Simulation summary

[PBEsol ΔSCF on r²SCAN+rVV10 geometries] hydroxylated (-111) surface of monoclinic HfO₂ with 2.3 terminal and 2.3 bridging OH groups per nm², surface Hf atom (bonded to 6 O and H; 1.6 Å below the adsorbate-free surface's top heavy atom) beside the adsorbed product of the step O-SiH2(NHtBu)* + H2O → O-SiH2(OH)* + tBuNH2 (earlier: SiH2(NHtBu)2 binds at O-H and loses NHtBu as tBuNH2), coverage 0.76 per nm² (remark: its lab check passed, but had no case like this; the product may have lower forms; less sure for a transition metal in a compound): core-level Hf 4f7/2 binding-energy shift (relative to the substrate's own line) = 0.01 eV